{"compound": "Li2In4Bi2Se3S", "space_group": "C2, #5", "method": "DFT-HSE06", "atomic volume [Å^3/atom]": 29.3}
{"compound": "CsSrBr3", "space_group": "R3c", "system": "(11-20) surface, 8.4 Å film", "method": "DFT-PBEsol", "ionisation energy [eV]": 6.51}
{"compound": "Mg3Rh3Bi", "space_group": "R-3m, #166", "system": "Ge replacing Bi, 1 of 4 replaced", "method": "DFT-PBEsol", "N(E) within ~0.4 eV of E_F [states/eV per atom]": 0.373}
{"compound": "V5Se4", "space_group": "I4/m, #87", "method": "WC", "N(E) within ~0.4 eV of E_F [states/eV per atom]": 0.778}
{"compound": "IrCu3Al6", "system": "(11-20) film, about 8 Å thick, with Ti for the outermost Al", "method": "DFT-r2SCAN", "remark": "doubtful", "work function φ [eV]": 3.92}
{"compound": "AgZnGa", "system": "(11-20) thin film, thickness ~9 Å, Au replacing the outermost Ag atoms", "method": "DFT-r2SCAN", "remark": "doubtful", "N(E) within ~0.2 eV of E_F [states/eV per atom]": 0.272}
{"compound": "KPtF6(11-20) surface", "space_group": "R-3m, #166", "system": "thickness t = 7.6 Å", "method": "DFT-HSE06", "theoretical VBM–CBM gap [eV]": 0.00}
{"compound": "UCoSn", "space_group": "P-62m", "system": "(10-10) surface, 6.0 Å film", "method": "DFT-PBEsol", "work function φ [eV]": 3.27}
{"compound": "Nb2VCN2", "space_group": "P3m1, #156", "system": "S replacing C (6-fold site), 1 of 8 replaced", "method": "HSEsol", "N(E) within ~0.4 eV of E_F [states/eV per atom]": 0.284}
{"compound": "Zr2RuGe2", "space_group": "P4/mbm, #127", "system": "neutral Ge vacancy, 30-atom supercell, referenced to the pure elements", "method": "DFT-r2SCAN", "formation energy [eV]": 3.31}
{"compound": "Pd2AsTe", "system": "(11-20) film, about 8 Å thick", "method": "TM", "N(E) within ~0.2 eV of E_F [states/eV per atom]": 0.459}
{"compound": "honeycomb Li2IrO3", "system": "Hf replacing Ir, 1 of 6 replaced", "method": "DFT-r2SCAN", "remark": "doubtful", "substitution energy E_sub [eV]": -7.98}
{"compound": "Ti2VC", "space_group": "P63/mmc", "system": "(11-20) surface, 5.9 Å film", "method": "DFT-PBEsol", "N(E) within ~0.2 eV of E_F [states/eV per atom]": 1.028}
{"compound": "BaPtTeO6", "space_group": "P312, #149", "method": "DFT-HSE06", "theoretical smallest direct gap [eV]": 4.045}
{"compound": "ZrWN2", "space_group": "P-6, #174", "method": "PET-MAD-S 1.6 (machine-learned potential)", "E_f [eV atom⁻¹]": -1.08}
{"compound": "β-cristobalite-type GeO2", "space_group": "I-42d, #122", "method": "DFT-HSE06", "remark": "doubtful: two programs disagree under PBEsol", "n(193 nm)": 1.862, "absorption index k at 193 nm": 0.112, "measured": "GeO2 (phase not stated): refractive index = 1.708 (at 589 nm, 4-coordinate polymorph)"}
{"compound": "ScPtIn2(001) surface", "space_group": "Cmcm, #63", "system": "thickness t = 3.8 Å", "method": "DFT-HSE06", "work function φ [eV]": 3.89}
{"compound": "Pt3Al2", "space_group": "P63/mmc", "system": "(0001) surface, 13.0 Å film", "method": "MEAM (force field)", "γ_surf [J/m²]": 1.37}
{"compound": "FeCo3Ni2(11-20) surface", "space_group": "P3m1, #156", "system": "thickness t = 6.1 Å", "method": "DFT-HSE06", "work function φ [eV]": 4.23}
{"compound": "NaNiO2(110) surface", "space_group": "P21/c, #14", "system": "thickness t = 11.7 Å", "method": "DFT-HSE06", "net spin moment [Bohr magnetons per atom]": 0.25}
{"compound": "AgInSe2", "system": "(11-20) thin film, approximately 9 Å thick, indexed in the ordered unit cell, with S on the outermost Se sites", "method": "BEEF-vdW", "ionisation energy [eV]": 5.76}
{"compound": "ZnCdSn2O6", "space_group": "R3, #146", "method": "DFT-HSE06", "crystallographic density D_x [g/cm^3]": 7.181, "⟨d_NN⟩ [angstrom]": 2.055, "cell length a [angstrom]": 5.390, "c [angstrom]": 14.10, "average distance d_avg from Cd to the 3 nearest atoms [angstrom]": 2.165, "average distance d_avg from Zn to the 3 nearest atoms [angstrom]": 2.055}
{"compound": "Ta6Nb", "space_group": "R-3, #148", "method": "vdW-DF", "N(E) within ~0.2 eV of E_F [states/eV per atom]": 1.388}
{"compound": "Co5IrPd6", "space_group": "Cm", "system": "close pair", "method": "DFT-r2SCAN", "remark": "doubtful", "total spin moment m_s of the cell [μB]": 25.66}
{"compound": "InGa2N2As(010) surface", "space_group": "Imm2, #44", "system": "thickness t = 5.4 Å", "method": "r2SCAN+rVV10", "remark": "doubtful", "work function φ [eV]": 4.09}
{"compound": "KNbO3", "space_group": "Amm2", "system": "N substituting for O (5-fold site), 1 in 24", "method": "HSEsol", "remark": "doubtful", "theoretical widest gap in the density of states around E_F [eV]": 1.694}
{"compound": "RuCoNi2", "space_group": "P-6m2", "system": "(11-20) surface, 7.6 Å film", "method": "BEEF-vdW", "remark": "doubtful: it includes the strain energy of another functional's geometry", "γ_surf [J/m²]": 2.42}
{"compound": "Hf2Co4Ga3(001) surface", "space_group": "C2/m, #12", "system": "thickness t = 7.8 Å", "method": "DFT-r2SCAN", "remark": "doubtful: the cells may be in different spin or electronic states, so their differences needn't come from the stated change", "γ_surf [J/m²]": 1.57}
{"compound": "Cu3Au-type ZnPt3", "method": "OFR2", "N(E) within ~0.4 eV of E_F [states/eV per atom]": 0.766}
{"compound": "TiTaAl2C4", "space_group": "C2/m", "system": "(010) surface, 4.6 Å film", "method": "DFT (LDA)", "remark": "doubtful: it includes the strain energy of another functional's geometry", "γ_surf [J/m²]": 3.23}
{"compound": "ordered Ge0.625Si0.375", "space_group": "P-4m2, #115", "system": "Sb replacing Ge (site 3 of 3), 1 of 20 replaced", "method": "DFT (LDA)", "theoretical widest gap in the density of states around E_F [eV]": 0.358, "theoretical energy gap between occupied and unoccupied states [eV]": 0.000}
{"compound": "WCo3Al2", "space_group": "P4/mmm", "system": "(110) surface, 7.7 Å film", "method": "DFT-r2SCAN", "work function φ [eV]": 4.80}